[evGW0@r2SCAN] SrCa₂Ga₄O₉ [R32], with the lattice vectors of SrCa₂In₄O₉: calculated minimum direct band gap = 2.736 eV
[GW (G0W0 from HSE06)] C₁₂H₂₄N₂Te₂ [P1̄]: calculated minimum direct band gap = 3.324 eV
[DFT (PBEsol)] ordered Mg₀.₅Hg₀.₅GeP₂ [I4̄], -2.4% uniaxial deformation along [001]: calculated minimum direct band gap = 0.922 eV
[DD-r2SCANH] C₁₅H₁₀O₂ [P1̄]: calculated minimum direct band gap = 3.494 eV
[TASK] ordered Cs₂.₅Li₀.₅Sb₀.₅As₀.₅ [R3m]: calculated minimum direct band gap = 2.737 eV
[vdW-DF] HgMoO₄ [I4₁/a]: calculated minimum direct band gap = 1.845 eV
[SCAN0] Pb₃MgS₄ [P4/mmm], +2% isotropic strain within the (001) plane: calculated minimum direct band gap = 1.768 eV
[WC] Li₄SrAs₂ [R3̄m]: calculated minimum direct band gap = 1.358 eV